AuCu3-type LuPd<sub>3</sub>, titanium incorporated on the lutetium sublattice, 12.5% Ti doping / vdW-DF-cx (remark: doubtful) / DOS within ~0.4 eV of E<sub>F</sub>: 0.415 states/eV per atom
Sn<sub>2</sub>GeC<sub>3</sub>Si<sub>4</sub> in Cm, No. 8 / LDA / DOS within ~0.4 eV of E<sub>F</sub>: 0.201 states/eV per atom
Li<sub>2</sub>CuP in P6<sub>3</sub>/mmc, No. 194, magnesium incorporated on the lithium sublattice, 1 out of 16 / r2SCAN / DOS within ~0.4 eV of E<sub>F</sub>: 0.070 states/eV per atom
PtNiGe<sub>2</sub> in Pmn2<sub>1</sub>, No. 31 / r2SCAN / DOS within ~0.4 eV of E<sub>F</sub>: 0.321 states/eV per atom
CoNiB<sub>2</sub> in Amm2, No. 38, gold incorporated on the cobalt sublattice, 16.7% Au doping / PBE / DOS within ~0.4 eV of E<sub>F</sub>: 0.419 states/eV per atom
Ba<sub>3</sub>Sr in P6<sub>3</sub>/mmc, No. 194 / PBE / DOS within ~0.4 eV of E<sub>F</sub>: 1.290 states/eV per atom
WSiC<sub>2</sub> in P3m1, No. 156 / PW91 / DOS within ~0.4 eV of E<sub>F</sub>: 0.346 states/eV per atom
Mn3Co3Pt2 in P4mm, Au substituting for Pt (next to 8 Co and 4 Mn), 25% Au / LDA (remark: not the ground state) / DOS within ~0.4 eV of E<sub>F</sub>: 1.389 states/eV per atom / spin polarization P close to the Fermi level: -21.61 % / net spin magnetisation per cell: 30.59 μB / largest local magnetic moment (spin contribution): 3.234 μB
Zr<sub>2</sub>N in P4<sub>2</sub>/mnm, No. 136, carbon incorporated on the nitrogen sublattice, 1 out of 8 / PBEsol / DOS within ~0.4 eV of E<sub>F</sub>: 0.528 states/eV per atom
WReS<sub>2</sub>TeSe in Pm, No. 6 / PBE+D3(BJ) / DOS within ~0.4 eV of E<sub>F</sub>: 0.408 states/eV per atom
Zr5Al2C3 in R-3m, N substituting for C (site 1 of 2), 1 in 9 / r²SCAN+rVV10 / DOS within ~0.4 eV of E<sub>F</sub>: 0.290 states/eV per atom
NbWMo<sub>2</sub>S<sub>8</sub> in Pmm2, No. 25, neutral antisite sulfur on the molybdenum sublattice (site 1 of 2), 24-atom simulation cell / PBE+D3(BJ) / DOS within ~0.4 eV of E<sub>F</sub>: 0.382 states/eV per atom
Ti<sub>2</sub>SiGe in C2/m, No. 12, neutral germanium vacancy, 28-atom simulation cell / r²SCAN+rVV10 / DOS within ~0.4 eV of E<sub>F</sub>: 0.648 states/eV per atom
W<sub>3</sub>MoGeSi<sub>7</sub> in Cm, No. 8, neutral antisite molybdenum on the tungsten sublattice (site 1 of 3), 36-atom simulation cell / rev-vdW-DF2 / DOS within ~0.4 eV of E<sub>F</sub>: 0.141 states/eV per atom
W<sub>2</sub>C in P-31m, No. 162, nitrogen incorporated on the carbon sublattice (site 2 of 2), 1 out of 9 / PBE / DOS within ~0.4 eV of E<sub>F</sub>: 0.574 states/eV per atom
Ti<sub>3</sub>TaSi<sub>8</sub> in Cm, No. 8, zirconium incorporated on the titanium sublattice (site 1 of 2), 1 out of 6 / r2SCAN / DOS within ~0.4 eV of E<sub>F</sub>: 0.307 states/eV per atom